Simulation summary

Cd₄STe₃ (space group Amm2), Bi dopant on a Te site (site 2 of 2), site fraction 1/12 by HSE06 (remark: doubtful: it includes the strain energy of another functional's geometry) → substitutional energy 2.41 eV
Zr₆PtSb₂ (space group P31m), Bi dopant on a Sb site, site fraction 1/12 by PET-OMat-S (machine-learned potential) → substitutional energy 0.98 eV
Nb₆WPd (space group I4/mmm), Zr dopant on a Nb site (next to 12 Nb, 1 Pd and 1 W), site fraction 1/24 by r2SCAN → substitutional energy 0.37 eV
YSc₃In₂N₆ (space group Pm), Pb dopant on an In site (site 2 of 2), site fraction 1/4 by PBEsol → substitutional energy 2.55 eV
TiSiC₂ (space group P6₃mc), Sb dopant on a Si site, site fraction 1/8 by AM05 (remark: doubtful: it includes the strain energy of another functional's geometry) → substitutional energy 2.79 eV
Tl2Pt2O7 (space group Fd-3m), Ge substituting for Tl, 1 in 8 by MS1 (remark: doubtful: it includes the strain energy of another functional's geometry) → substitutional energy -0.73 eV
trinickel boride (space group P1), Co dopant on a Ni site (next to 3 B and 10 Ni), site fraction 1/24 by HSE06 (remark: doubtful: it includes the strain energy of another functional's geometry) → substitutional energy -1.70 eV
Zn2SnSiP4 (space group I-4), As substituting for P, 1 in 16 by PET-MAD-S 1.6 (machine-learned potential) → substitutional energy 0.18 eV